Calculated properties

Within r²SCAN+rVV10 with HSE06 band edges, the rhombohedral KErTe₂(10-11)/olivine-type calcium orthogermanate (100) heterojunction (remark: 4f levels left out) is found to have a valence offset (film less substrate) of 1.63 eV and a conduction offset (film less substrate) of -2.18 eV.

Within r²SCAN+rVV10 with HSE06 band edges, F-43m ZnTe(110) on Pbcn MgTe2O5(001) is found to have a valence offset (film less substrate) of 0.556 eV and a conduction offset (film less substrate) of -0.681 eV.

Within r²SCAN+rVV10 with HSE06 band edges, the cubic zinc sulfide (110)/cubic dysprosium oxide (110) heterojunction (remark: 4f levels left out) is found to have a valence offset (film less substrate) of 1.70 eV and a conduction offset (film less substrate) of -0.388 eV.

the cubic strontium fluoride (111)/trigonal GST(0001) heterojunction, coincidence cell 2 was studied in r²SCAN+rVV10 with HSE06 band edges, where its valence offset (film less substrate) equals -4.51 eV and its conduction offset (film less substrate) equals 4.23 eV.

Within r²SCAN+rVV10 with HSE06 band edges, the rhombohedral AgScO₂(0001)/chalcopyrite silver gallium telluride (103) heterojunction is found to have a valence offset (film less substrate) of -1.20 eV and a conduction offset (film less substrate) of 1.26 eV.

the tetragonal tin(IV) fluoride (001)/hexagonal molybdenum diselenide (0001) heterojunction, coincidence cell 2 was studied in r²SCAN+rVV10 with HSE06 band edges, where its valence offset (film less substrate) equals -5.12 eV and its conduction offset (film less substrate) equals -0.975 eV.

the cubic calcium telluride (100)/γ-AgI(110) heterojunction was studied in r²SCAN+rVV10 with HSE06 band edges, where its valence offset (film less substrate) equals 0.635 eV and its conduction offset (film less substrate) equals 0.384 eV.

Within r²SCAN+rVV10 with HSE06 band edges, the cubic cesium fluoride (100)/cubic strontium sulfide (100) heterojunction, coincidence cell 2 is found to have a valence offset (film less substrate) of -3.04 eV and a conduction offset (film less substrate) of 0.886 eV.

the cubic argon(110)/monoclinic Bi₂Se₃O₁₀(100) heterojunction, coincidence cell 3 was studied in r²SCAN+rVV10 with HSE06 band edges, where its valence offset (film less substrate) equals -2.06 eV and its conduction offset (film less substrate) equals 3.66 eV.

Within r²SCAN+rVV10 with HSE06 band edges, the cubic potassium tantalate (110)/monoclinic lanthanum tantalate (100) heterojunction is found to have a valence offset (film less substrate) of -0.939 eV and a conduction offset (film less substrate) of -2.51 eV.

the rhombohedral alumina(01-12)/orthorhombic yttrium orthoferrite (110) heterojunction was studied in r²SCAN+rVV10 with HSE06 band edges, where its valence offset (film less substrate) equals -1.01 eV and its conduction offset (film less substrate) equals 3.55 eV.

Within r²SCAN+rVV10 with HSE06 band edges, the cubic aluminum arsenide (110)/trigonal BaMg₂Bi₂(10-11) heterojunction is found to have a valence offset (film less substrate) of -1.25 eV.

the cubic potassium bromide (100)/orthorhombic GeAsSe(001) heterojunction was studied in r²SCAN+rVV10 with HSE06 band edges, where its valence offset (film less substrate) equals -0.732 eV and its conduction offset (film less substrate) equals 2.51 eV.

Pnna BiTaO4(010) on R-3 CaSnF6(01-12) was studied in r²SCAN+rVV10 with HSE06 band edges, where its valence offset (film less substrate) equals 5.55 eV and its conduction offset (film less substrate) equals 1.79 eV.

Within r²SCAN+rVV10 with HSE06 band edges, the hexagonal gallium(II) sulfide (0001)/cubic beryllium selenide (110) heterojunction, coincidence cell 2 is found to have a valence offset (film less substrate) of 0.313 eV and a conduction offset (film less substrate) of -0.745 eV.

the zinc-blende zinc telluride (110)/tetragonal lanthanum oxytelluride (103) heterojunction was studied in r²SCAN+rVV10 with HSE06 band edges, where its valence offset (film less substrate) equals 0.0434 eV and its conduction offset (film less substrate) equals -0.540 eV.

the cubic strontium titanate (100)/tetragonal rubidium azide (001) heterojunction was studied in r²SCAN+rVV10 with HSE06 band edges, where its valence offset (film less substrate) equals -0.366 eV and its conduction offset (film less substrate) equals -2.59 eV.

the trigonal tin disulfide (0001)/orthorhombic potassium trisulfide (110) heterojunction was studied in r²SCAN+rVV10 with HSE06 band edges, where its valence offset (film less substrate) equals -1.48 eV and its conduction offset (film less substrate) equals -1.57 eV.

Within r²SCAN+rVV10 with HSE06 band edges, the trigonal silica(10-10)/rhombohedral MgB₉N(0001) heterojunction is found to have a valence offset (film less substrate) of -3.68 eV and a conduction offset (film less substrate) of 1.83 eV.

Within r²SCAN+rVV10 with HSE06 band edges, Fm-3m KCl(100) on Pna21 ZnCl2(010) is found to have a valence offset (film less substrate) of -0.737 eV and a conduction offset (film less substrate) of 0.290 eV.

Within r²SCAN+rVV10 with HSE06 band edges, the cubic dysprosium oxide (110)/orthorhombic ruthenium diantimonide (110) heterojunction (remark: 4f levels left out) is found to have a valence offset (film less substrate) of -2.82 eV and a conduction offset (film less substrate) of 2.15 eV.

the fluorite calcium fluoride (111)/cubic gallium arsenide (111)B heterojunction, coincidence cell 2 was studied in r²SCAN+rVV10 with HSE06 band edges, where its valence offset (film less substrate) equals -5.11 eV and its conduction offset (film less substrate) equals 3.07 eV.

Fm-3m CdF2(110) on Pa-3 MgSe2(110) was studied in r²SCAN+rVV10 with HSE06 band edges, where its valence offset (film less substrate) equals -4.91 eV and its conduction offset (film less substrate) equals -2.35 eV.

the cubic lithium chloride (100)/cubic manganese sulfide (100) heterojunction was studied in r²SCAN+rVV10 with HSE06 band edges, where its valence offset (film less substrate) equals -3.15 eV and its conduction offset (film less substrate) equals 1.92 eV.